Calculated properties

## TiN(001)/m-HfO2(010)/TiN(001) (+3.7 O/nm²), interstitial H (2.2 Å into the monoclinic HfO2(010) from the electrode's outer plane; nearest its centre are H at 0.0 Å, O at 1.0 Å and O at 2.0 Å) in a stack
PBEsol on r2SCAN geometries results
remark: atoms' shifts narrowly missed their lab check; one small model of the interface
initial-state shift in the 1s binding energy of one oxygen atom caused by the defect centered 3.3 Å away: -0.28 eV
initial-state shift in the 4f binding energy of one hafnium atom caused by the defect centered 3.4 Å away: 0.04 eV
initial-state contribution to the defect-induced O 1s binding-energy shift ΔEB, averaged over 2 atoms at a distance of 3.6 Å from the defect center: -0.01 eV

## Al2O3 layer on the (0001) surface of Al0.25Ga0.75N, O vacancy (charge 0; 2.9 Å into the amorphous Al2O3 from the interface at the N face (000-1) of Al0.25Ga0.75N; nearest its centre are Al at 1.5 Å, Al at 1.5 Å and Al at 2.2 Å) in a stack
PBEsol on HSE06 geometries results
remark: atoms' shifts narrowly missed their lab check; one small model of the interface; the glass has partly ordered
initial-state shift in the 1s binding energy of one oxygen atom caused by the defect centered 2.8 Å away: -0.42 eV
defect-induced initial-state O 1s binding-energy shift for one atom 2.9 Å from the defect center (lower-valued of 2 site types at that distance): -0.27 eV
defect-induced O 1s XPS binding energy shift in the initial-state approximation for the one atom of the higher-valued of 2 types located 2.9 Å from the center of the defect: -0.20 eV
initial-state shift in the 1s binding energy of one oxygen atom caused by the defect centered 3.0 Å away: -0.20 eV
initial-state shift in the 1s binding energy of one oxygen atom caused by the defect centered 3.1 Å away: 0.06 eV
initial-state shift in the 1s binding energy of one oxygen atom caused by the defect centered 3.2 Å away: 0.01 eV

## a-Al2O3/a-In3GaZn2O8 stack, O vacancy with added 2 F (charge 0; 6.6 Å into the amorphous In3GaZn2O8 from the interface; nearest its centre are In at 1.2 Å, F at 1.4 Å and O at 2.1 Å) in a stack
PBEsol on HSE06 geometries results
remark: atoms' shifts narrowly missed their lab check; one small model of the interface; includes a wider rearrangement of the stack
initial-state shift in the 1s binding energy of one oxygen atom caused by the defect centered 5.1 Å away: -0.14 eV

## La-doped HfO2/SiO2 on Si(001), Si dangling bond (backed by two Si and one O) (charge -1; 0.2 Å into the Si from the Si/SiO2 interface at the channel's upper face; nearest its centre are Si at 0.0 Å, O at 1.7 Å and Si at 2.4 Å) in a stack
PBEsol on HSE06 geometries results
remark: atoms' shifts narrowly missed their lab check; one small model of the interface
defect-induced O 1s XPS binding energy shift in the initial-state approximation for the one atom of the higher-valued of 2 types located 3.7 Å from the center of the defect: -0.01 eV
initial-state contribution to the defect-induced Si 2p binding-energy shift ΔEB, averaged over 2 atoms at a distance of 3.8 Å from the defect center: -0.30 eV
initial-state shift in the 1s binding energy of one oxygen atom caused by the defect centered 3.9 Å away: -0.20 eV
initial-state shift in the 2p binding energy of one silicon atom caused by the defect centered 3.9 Å away: -0.32 eV
defect-induced Si 2p XPS binding energy shift in the initial-state approximation, averaged over the 2 atoms forming the lower-valued of 2 sets located 4.0 Å from the center of the defect: -0.31 eV
defect-induced Si 2p XPS binding energy shift in the initial-state approximation for the one atom of the higher-valued of 2 types located 4.0 Å from the center of the defect: -0.03 eV

## amorphous InGaZnO4 with an amorphous SiO2 overlayer (model #2), O vacancy with added NH (charge 0; 6.3 Å into the amorphous SiO2 from the interface; nearest its centre are H at 0.5 Å, N at 0.5 Å and Si at 1.9 Å) in a stack
PBEsol on HSE06 geometries results
remark: atoms' shifts narrowly missed their lab check; one small model of the interface
initial-state shift in the 1s binding energy of one oxygen atom caused by the defect centered 3.1 Å away: -0.01 eV
initial-state shift in the 2p binding energy of one silicon atom caused by the defect centered 3.1 Å away: -0.01 eV
initial-state shift in the 1s binding energy of one oxygen atom caused by the defect centered 3.2 Å away: 0.00 eV
initial-state shift in the 2p binding energy of one silicon atom caused by the defect centered 3.2 Å away: -0.01 eV
initial-state contribution to the defect-induced O 1s binding-energy shift ΔEB, averaged over 2 atoms at a distance of 3.3 Å from the defect center: -0.02 eV
initial-state shift in the 2p binding energy of one silicon atom caused by the defect centered 3.5 Å away: -0.06 eV

## a-Al2O3/a-InGaZn4O7 stack, O vacancy with added 2 H (charge +4; 0.1 Å into the amorphous InGaZn4O7 from the interface; nearest its centre are O at 1.6 Å, Zn at 1.8 Å and O at 2.0 Å) in a stack
PBEsol on HSE06 geometries results
remark: atoms' shifts narrowly missed their lab check; one small model of the interface; includes a wider rearrangement of the stack; the passivant doesn't stay bonded at the defect
initial-state shift in the 1s binding energy of one oxygen atom caused by the defect centered 1.6 Å away: 2.03 eV
initial-state shift in the 2p binding energy of one zinc atom caused by the defect centered 1.8 Å away: 1.99 eV
initial-state shift in the 1s binding energy of one oxygen atom caused by the defect centered 2.0 Å away: 2.31 eV
initial-state shift in the 2p binding energy of one aluminum atom caused by the defect centered 2.0 Å away: 1.87 eV
initial-state shift in the 2p binding energy of one zinc atom caused by the defect centered 2.3 Å away: 1.34 eV
initial-state shift in the 1s binding energy of one oxygen atom caused by the defect centered 2.6 Å away: 1.71 eV

## a-HfO2/a-InGaZnO4 stack, O vacancy (charge +2; 6.5 Å into the amorphous InGaZnO4 from the interface; nearest its centre are Zn at 2.4 Å, In at 2.6 Å and Ga at 2.7 Å) in a stack
PBEsol on HSE06 geometries results
remark: atoms' shifts narrowly missed their lab check; one small model of the interface
defect-induced O 1s core-level binding energy shift (initial-state approximation, single atom at 3.2 Å from the defect centre, 3rd highest in value of 3 groups there): 0.02 eV
defect-induced O 1s core-level binding energy shift (initial-state approximation, single atom at 3.2 Å from the defect centre, 2nd highest in value of 3 groups there): 0.36 eV
defect-induced initial-state O 1s binding-energy shift for one atom 3.2 Å from the defect center (highest value among 3 site types at that distance): 0.50 eV
initial-state shift in the 1s binding energy of one oxygen atom caused by the defect centered 3.3 Å away: 0.35 eV
initial-state contribution to the defect-induced O 1s binding-energy shift ΔEB, averaged over 2 atoms at a distance of 3.4 Å from the defect center: 0.45 eV
defect-induced initial-state O 1s binding-energy shift for one atom 3.6 Å from the defect center (lower-valued of 2 site types at that distance): 0.30 eV

## amorphous Al2O3 on the (-201) surface of β-Ga2O3, O vacancy with added F (charge +1; 1.1 Å into the β-Ga2O3 from the interface; nearest its centre are F at 0.0 Å, Ga at 1.9 Å and Ga at 1.9 Å) in a stack
PBEsol on HSE06 geometries results
remark: atoms' shifts narrowly missed their lab check; one small model of the interface; the glass has partly ordered
initial-state contribution to the defect-induced O 1s binding-energy shift ΔEB, averaged over 3 atoms at a distance of 3.0 Å from the defect center: 0.44 eV
initial-state shift in the 1s binding energy of one oxygen atom caused by the defect centered 3.1 Å away: 0.44 eV
initial-state shift in the 2p binding energy of one aluminum atom caused by the defect centered 3.3 Å away: 0.32 eV

## SiO2 on Si(110), interstitial H (charge +1; 4.3 Å into the amorphous SiO2 from the interface; nearest its centre are H at 0.0 Å, O at 1.0 Å and O at 2.0 Å) in a stack
PBEsol on HSE06 geometries results
remark: atoms' shifts narrowly missed their lab check; one small model of the interface
initial-state shift in the 1s binding energy of one oxygen atom caused by the defect centered 3.4 Å away: 0.94 eV
initial-state shift in the 2p binding energy of one silicon atom caused by the defect centered 3.4 Å away: 0.65 eV
defect-induced initial-state O 1s binding-energy shift for one atom 3.5 Å from the defect center (lower-valued of 2 site types at that distance): 0.54 eV
defect-induced O 1s XPS binding energy shift in the initial-state approximation for the one atom of the higher-valued of 2 types located 3.5 Å from the center of the defect: 1.09 eV

## a-Al2O3/a-InGaZnO4 stack, O vacancy (charge 0; 2.0 Å into the amorphous Al2O3 from the interface; nearest its centre are In at 1.3 Å, Al at 1.9 Å and O at 2.8 Å) in a stack
PBEsol on HSE06 geometries results
remark: atoms' shifts narrowly missed their lab check; one small model of the interface; includes a wider rearrangement of the stack
initial-state shift in the 1s binding energy of one oxygen atom caused by the defect centered 3.0 Å away: 0.26 eV
initial-state shift in the 2p binding energy of one aluminum atom caused by the defect centered 3.1 Å away: 0.50 eV
defect-induced initial-state O 1s binding-energy shift for one atom 3.1 Å from the defect center (lower-valued of 2 site types at that distance): 0.13 eV
defect-induced initial-state O 1s binding-energy shift averaged over 2 atoms 3.1 Å from the defect center (higher-valued of 2 site types at that distance): 0.35 eV
initial-state shift in the 2p binding energy of one aluminum atom caused by the defect centered 3.2 Å away: 0.41 eV
initial-state shift in the 1s binding energy of one oxygen atom caused by the defect centered 3.3 Å away: -0.44 eV

## amorphous HfO2 on single-layer MoS2, interstitial H (charge +1; 5.9 Å into the amorphous HfO2 from the interface; nearest its centre are H at 0.0 Å, O at 1.0 Å and O at 1.9 Å) in a stack
PBEsol on HSE06+D3(BJ) geometries results
remark: atoms' shifts narrowly missed their lab check; one small model of the interface
defect-induced initial-state O 1s binding-energy shift for one atom 3.5 Å from the defect center (lower-valued of 2 site types at that distance): 0.10 eV
defect-induced O 1s XPS binding energy shift in the initial-state approximation for the one atom of the higher-valued of 2 types located 3.5 Å from the center of the defect: 0.16 eV
initial-state shift in the 1s binding energy of one oxygen atom caused by the defect centered 3.6 Å away: 0.08 eV

## SiO2 film on (11-20)-oriented 4H-SiC, Si dangling bond (backed by three C) with added F (charge +2; at the interface; nearest its centre are F at 0.8 Å, Si at 0.8 Å and C at 2.2 Å) in a stack
PBEsol on HSE06 geometries results
remark: atoms' shifts narrowly missed their lab check; one small model of the interface; includes a wider rearrangement of the stack
initial-state shift in the 1s binding energy of one oxygen atom caused by the defect centered 3.4 Å away: 1.07 eV
initial-state shift in the 1s binding energy of one carbon atom caused by the defect centered 3.4 Å away: 0.68 eV
initial-state shift in the 2p binding energy of one silicon atom caused by the defect centered 3.7 Å away: 0.98 eV
initial-state shift in the 1s binding energy of one carbon atom caused by the defect centered 3.8 Å away: 0.75 eV
initial-state shift in the 2p binding energy of one silicon atom caused by the defect centered 3.8 Å away: 0.98 eV
initial-state shift in the 2p binding energy of one silicon atom caused by the defect centered 3.9 Å away: 0.76 eV

## Si(001)–HfO2 interface, O vacancy (charge +2; 4.2 Å into the amorphous HfO2 from the interface; nearest its centre are O at 0.1 Å, Hf at 2.0 Å and Hf at 2.1 Å) in a stack
PBEsol on HSE06 geometries results
remark: atoms' shifts narrowly missed their lab check; one small model of the interface; includes a wider rearrangement of the stack; atoms move off their sites; the defect has rebonded away from its first site; not converged with the cell's size
initial-state contribution to the defect-induced O 1s binding-energy shift ΔEB, averaged over 2 atoms at a distance of 2.8 Å from the defect center: 0.41 eV
initial-state shift in the 1s binding energy of one oxygen atom caused by the defect centered 2.9 Å away: 0.41 eV
initial-state shift in the 1s binding energy of one oxygen atom caused by the defect centered 3.0 Å away: 0.38 eV
initial-state shift in the 1s binding energy of one oxygen atom caused by the defect centered 3.1 Å away: 0.43 eV
initial-state shift in the 1s binding energy of one oxygen atom caused by the defect centered 3.2 Å away: 0.34 eV
initial-state shift in the 1s binding energy of one oxygen atom caused by the defect centered 3.3 Å away: 1.09 eV

## amorphous Al2O3 on amorphous SiO2, O vacancy (charge +2; 4.4 Å into the amorphous Al2O3 from the interface; nearest its centre are O at 1.6 Å, Al at 1.8 Å and Al at 1.9 Å) in a stack
PBEsol on HSE06 geometries results
remark: atoms' shifts narrowly missed their lab check; one small model of the interface; includes a wider rearrangement of the stack
initial-state shift in the 1s binding energy of one oxygen atom caused by the defect centered 1.6 Å away: 2.37 eV
initial-state shift in the 2p binding energy of one aluminum atom caused by the defect centered 1.8 Å away: 1.41 eV
initial-state shift in the 2p binding energy of one aluminum atom caused by the defect centered 1.9 Å away: 1.40 eV
initial-state shift in the 1s binding energy of one oxygen atom caused by the defect centered 2.1 Å away: 1.41 eV
initial-state shift in the 2p binding energy of one aluminum atom caused by the defect centered 2.4 Å away: 2.17 eV
initial-state shift in the 1s binding energy of one oxygen atom caused by the defect centered 2.5 Å away: 1.43 eV

## monoclinic HfO2(001) film with Ti3AlC(001) top and bottom electrodes, La on Hf's site (2.8 Å into the monoclinic HfO2(001) from the electrode's outer plane; nearest its centre are La at 0.0 Å, O at 2.3 Å and O at 2.3 Å) in a stack
PBEsol on r2SCAN geometries results
remark: atoms' shifts narrowly missed their lab check; one small model of the interface; the stack's own moments are left out
defect-induced initial-state O 1s binding-energy shift for one atom 2.3 Å from the defect center (lower-valued of 2 site types at that distance): -0.28 eV
defect-induced O 1s XPS binding energy shift in the initial-state approximation for the one atom of the higher-valued of 2 types located 2.3 Å from the center of the defect: -0.14 eV
defect-induced initial-state O 1s binding-energy shift for one atom 2.4 Å from the defect center (lower-valued of 2 site types at that distance): -0.36 eV
defect-induced O 1s XPS binding energy shift in the initial-state approximation for the one atom of the higher-valued of 2 types located 2.4 Å from the center of the defect: -0.26 eV
initial-state contribution to the defect-induced O 1s binding-energy shift ΔEB, averaged over 2 atoms at a distance of 2.5 Å from the defect center: -0.26 eV
initial-state shift in the 2p binding energy of one aluminum atom caused by the defect centered 3.3 Å away: -0.16 eV

## amorphous Al2O3 capacitor with Mo(110) electrodes and 6.2 excess O atoms per nm², interstitial O (3.5 Å into the amorphous Al2O3 from the electrode's outer plane; nearest its centre are O at 0.0 Å, Al at 1.7 Å and Al at 1.8 Å) in a stack
PBEsol on r2SCAN geometries results
remark: atoms' shifts narrowly missed their lab check; one small model of the interface; the stack has a lower, rebuilt form; includes a wider rearrangement of the stack
defect-induced initial-state O 1s binding-energy shift for one atom 3.0 Å from the defect center (highest value among 3 site types at that distance): -0.11 eV
initial-state shift in the 3d binding energy of one molybdenum atom caused by the defect centered 3.4 Å away: 0.44 eV
initial-state shift in the 2p binding energy of one aluminum atom caused by the defect centered 3.6 Å away: -0.34 eV